First-principles data

Calculations on gaseous MoCpH⁻ (sextet, anion of: (cyclopentadienyl)hydridomolybdenum) with r2SCAN-D4//ωB97X-D3(BJ) yield an electronic energy of the S = 1/2 state with respect to the S = 5/2 state of 0.48 eV and an electronic spin-state splitting E_quartet − E_sextet of 0.49 eV.